Calculated properties

| crystal | symmetry | functional | density of states within about 0.2 eV of the Fermi level [states/eV per atom] |
|---|---|---|---|
| BMoTa | Cmcm | PBEsol | 0.369 |